Task: estimate the r2SCAN meta-GGA result for a (110) slab of Sc5ZrRh4 (space group P4/mmm) (film thickness 6.8 Å).
Answer: γ_surf 1.6 J m⁻²

Q: What does DFT (PBEsol) give for the (010) surface of InGaAl2N4 (space group C2/m) (4.5 Å film)?
A: The γ_surf is 2.5 J m⁻².

Task: estimate the r2SCAN meta-GGA result for a (110) slab of Ti2Ru5Al3 (space group P2/m) (film thickness 8.3 Å).
Answer: γ_surf 2.9 J m⁻²

Task: estimate the DFT-LDA result for a (0001) slab of Sc2Te3 (space group R-3c) (film thickness 13.2 Å) (remark: doubtful: it includes the strain energy of another functional's geometry).
Answer: γ_surf 0.1 J m⁻²

Task: estimate the MACE-MPA-0 (machine-learned potential) result for the (110) surface of Ti2FePtSb2 (space group I-42d) (4.3 Å film).
Answer: γ_surf 1.3 J m⁻²

Task: estimate the DFT-LDA result for a (101) slab of Cs2TeCl4I2 (space group I4/mmm) (film thickness 18.8 Å) (remark: doubtful: it includes the strain energy of another functional's geometry).
Answer: γ_surf 0.1 J m⁻²

Q: What does r2SCAN meta-GGA give for a (0001) slab of Mn (space group P6_3/mmc) (film thickness 15.9 Å)?
A: The γ_surf is 2.9 J m⁻².

Q: What does DFT (PBEsol) give for a (001) slab of Pd3PtGe2 (space group C2/c) (film thickness 3.8 Å)?
A: The γ_surf is 1.3 J m⁻².

Task: estimate the DFT (PBEsol) result for a (110) slab of W2MoGe3Si3 (space group I4mm) (film thickness 6.9 Å).
Answer: γ_surf 2.2 J m⁻²

Task: estimate the HSE06 hybrid DFT result for a (111) slab of Rh3Ni (space group Pm-3m) (film thickness 10.7 Å) (remark: doubtful: it includes the strain energy of another functional's geometry).
Answer: γ_surf 1.7 J m⁻²

Q: What does SevenNet-0 (machine-learned potential) give for a (110) slab of TaO2 (space group I4_1/a) (film thickness 3.4 Å)?
A: The γ_surf is 1.1 J m⁻².

Q: What does BLYP+SOC give for a (001) slab of MnFe3Ni2 (space group C2/m) (film thickness 5.2 Å) (remark: doubtful: it includes the strain energy of another functional's geometry)?
A: The γ_surf is 1.7 J m⁻².

Q: What does HSE03 give for a (11-20) slab of MgZr3Rh4 (space group R-3m) (film thickness 9.1 Å) (remark: doubtful: it includes the strain energy of another functional's geometry)?
A: The γ_surf is 1.5 J m⁻².

Task: estimate the HSE06 hybrid DFT result for a (101) slab of Zr4CuGa (space group P4/mcc) (film thickness 8.1 Å) (remark: doubtful: it includes the strain energy of another functional's geometry).
Answer: γ_surf 1.7 J m⁻²

Q: What does DFT (PBEsol) give for a (100) slab of PuOCl (space group P4/nmm) (film thickness 5.9 Å)?
A: The γ_surf is 0.8 J m⁻².

Task: estimate the HSE06 hybrid DFT result for a (001) slab of BaMoO4 (space group P2_1/m) (film thickness 7.5 Å).
Answer: γ_surf 0.2 J m⁻²